Calculated properties

formula, case, theory, remark, result
bond cleavage in MoO₂(NH₂)* yielding MoO₂(NH)* and H* on the Mo/N-terminated (001) facet of β-phase Mo₂N, -, optB88-vdW//rev-vdW-DF2, the same calculation in rev-vdW-DF2 missed its lab check, transition-state energy relative to the adsorbed reactant 1.35 eV
the reaction Al(N(CH3)2)(acac)* → Al(acac)* + N(CH3)2* on Al/Ir-terminated IrAl(110), acac: acetylacetonate, rev-vdW-DF2, this method missed its lab check, transition-state energy relative to the adsorbed reactant 1.14 eV
SiH₂OC(CH₃)(CHC(CH₃)(O))* → SiH₂* + acac* on Ru(0001), acac: acetylacetonate, rev-vdW-DF2, this method missed its lab check, transition-state energy relative to the adsorbed reactant 0.58 eV
SiBr₃CH₃* → SiBr₃* + CH₃* on W(110), -, RPBE//rev-vdW-DF2, "the path may rise further; only an estimate, as no saddle converged; further bonds break past the saddle; the reactant is unbound in this method, so this means little; the top lies below the separated reactants or products", transition-state energy relative to the adsorbed reactant -0.03 eV
the reaction CH3N(C)CH2CH2N* → CH3NCH2CH2N* + C* on Al/Ni-terminated NiAl(110), -, rev-vdW-DF2, this method missed its lab check, transition-state energy relative to the adsorbed reactant 1.17 eV
decomposition of adsorbed MoO₂Br₂ to adsorbed MoOBr₂ and adsorbed O on the silicon-terminated (101̄1) face of hexagonal MoSi₂, -, RPBE//rev-vdW-DF2, -, transition-state energy relative to the adsorbed reactant 0.66 eV; apparent activation energy relative to the gas-phase reactant -0.94 eV
CH₂C(O)CHC(C)O* → CC(O)CHCO* + CH₂* on Co(0001), -, optB88-vdW//rev-vdW-DF2, the same calculation in rev-vdW-DF2 missed its lab check, transition-state energy relative to the adsorbed reactant 1.02 eV
cleavage of adsorbed CH₃NH₂ into adsorbed CH₃NH and one H adatom on the Si-terminated (021) face of TiSi₂ in the C49 structure (lattice constants ordered a < c < b), -, RPBE//rev-vdW-DF2, -, transition-state energy relative to the adsorbed reactant 0.91 eV; apparent activation energy relative to the gas-phase reactant 0.39 eV
elementary step Mo(C₆H₆)₂* → Mo(C₆H₆)* + C₆H₆* on Mo(110) at an H precoverage of 4.6 nm⁻², lateral cell area: 1.75 nm², r2SCAN+rVV10//rev-vdW-DF2, "the same calculation in rev-vdW-DF2 missed its lab check on clean surfaces' barriers; a lower path, on which other bonds change too, may exist; the path may rise further; only an estimate, as no saddle converged", transition-state energy relative to the adsorbed reactant 1.14 eV
reaction Rh(cod)(Cp)* → Rh(cyclo[CH2CH2CHCHCH2CHCHCH])(Cp)* + H* on Rh(211), "cod: 1,5-cyclooctadiene", r2SCAN+rVV10//rev-vdW-DF2, the same calculation in rev-vdW-DF2 missed its lab check; the slab's lower magnetic state isn't used, transition-state energy relative to the adsorbed reactant 0.44 eV; apparent activation energy relative to the gas-phase reactant -3.32 eV
COOH* → CO* + OH* step on ruthenium/silicon-terminated CsCl-type RuSi(110), -, r2SCAN+rVV10//rev-vdW-DF2, the same calculation in rev-vdW-DF2 missed its lab check, transition-state energy relative to the adsorbed reactant 0.37 eV
elementary step SiHN(CH₃)₂* → SiN(CH₃)₂* + H* at the Ni/Si-terminated (111) surface of NiSi, -, r2SCAN+rVV10//rev-vdW-DF2, the same calculation in rev-vdW-DF2 missed its lab check, transition-state energy relative to the adsorbed reactant 0.64 eV
H elimination from adsorbed cyclo[CCHCHCHCH] to adsorbed cyclo[CCCHCHCH] plus adsorbed H on the Al-terminated Al₃Ta(110) surface, -, optB88-vdW//rev-vdW-DF2, the same calculation in rev-vdW-DF2 missed its lab check, transition-state energy relative to the adsorbed reactant 1.27 eV
reaction Al(CH3)3* → Al(CH3)2* + CH3* on Al-terminated θ-CuAl2(001) precovered with 2.2 dmap per nm², "1.83 nm² cell, dmap: 1-dimethylamino-2-propoxide", r2SCAN+rVV10//rev-vdW-DF2, "the same calculation in rev-vdW-DF2 missed its lab check on clean surfaces' barriers; the surface itself rearranges; the layer rearranges into a higher form than its reference, and a lower one may exist; getting through the layer probably has a higher barrier", transition-state energy relative to the adsorbed reactant 0.89 eV; apparent activation energy relative to the gas-phase reactant -0.39 eV
bond scission of adsorbed CH₃CH(CH₃)OH that gives CH₃C(CH₃)OH* and H* on iridium (111), -, r2SCAN+rVV10//rev-vdW-DF2, the same calculation in rev-vdW-DF2 missed its lab check, transition-state energy relative to the adsorbed reactant 0.85 eV; apparent activation energy relative to the gas-phase reactant -0.24 eV
fragmentation of Cu(111)-bound SiH₂OC(CF₃)(CHC(CF₃)(O)) into SiH₂ and hexafluoroacetylacetonate (hfac) adsorbates, hfac: hexafluoroacetylacetonate, optB88-vdW//rev-vdW-DF2, the same calculation in rev-vdW-DF2 missed its lab check; the top lies below the separated reactants or products, transition-state energy relative to the adsorbed reactant 0.63 eV